Calculations on ZnCrMoO4 [Imma] with r2SCAN+U yield a cell volume per atom of 11 Å³/atom. Calculations on NiPd4GaSn2 [I4/mcm] with r2SCAN yield a cell volume per atom of 16 Å³/atom.